First-principles data

With DFT (PBE), we obtain for ErCo₆Ge₆ (P6/mmm, no. 191) a cell parameter a of 5.090 Å and a c-axis lattice parameter of 7.834 Å.

Calculations on B2 AuZn (Pm-3m) (-1% biaxial strain in the (001) plane) with AM05 (remark: doubtful) yield a ΔE vs. the undeformed cell of -0.373 meV/atom.

Calculations on a two-dimensional crystal of AlS (same cell size and shape as GaS) with HSE06@PBE yield an electron affinity of 3.7 eV.

With DFT (PBEsol), we obtain for Mn₂STe (Pm, no. 6) (-0.75% [100] uniaxial strain) (remark: doubtful) a cell parameter a of 6.478 Å.

Calculations on W₄SeTe₇ (Pm, no. 6) ((001) in-plane biaxial strain of -1.5%) with DFT (LDA) yield a ΔE vs. the undeformed cell of 5.702 meV/atom and a mean biaxial stress (tension positive) of -2.756 GPa.

Calculations on Mo₃ReS₈ (Pmm2, no. 25) (-1% [100] uniaxial strain) with optB88-vdW yield an electronic density of states near the Fermi level (within about 0.4 eV) of 0.232 states/eV per atom.

With PBE+D3(BJ), we obtain for Nb₂S₂SeTe (P3m1, no. 156) (P3m1-type order, 8% pairs of dissimilar atoms) an electronic density of states near the Fermi level (within about 0.4 eV) of 0.699 states/eV per atom and a ΔE relative to the P3m1 ordered structure (23% unlike pairs) of -14.08 meV/atom.

Calculations on elpasolite-type Cs₂AgInF₆ with MACE-MPA-0 (machine-learned potential) yield a compression modulus of 35 GPa.

With DFT (PBEsol), we obtain for NiAs-type CrSe (remark: not the ground state) a formation energy of -0.2 eV atom⁻¹.

With DFT (PBEsol), we obtain for YTaO4 (Pmn21) a compression modulus of 104 GPa.

Calculations on Fe₂RuZn (Fm3̄m, no. 225) with DFT (LDA) yield an electronic density of states near the Fermi level (within about 0.2 eV) of 1.371 states/eV per atom, a Fermi-surface average of vF of 1.739 10⁵ m/s, a spin polarisation of the electronic states near the Fermi level of -30.13 % and a largest on-site spin moment of 2.310 μB.

With DFT (PBE), we obtain for NaFeN (P6₃mc, no. 186) (+1% biaxial (101̄0) strain at constant perpendicular cell length) a ΔE vs. the undeformed cell of 1.552 meV/atom and a mean biaxial stress (tension positive) of 1.994 GPa.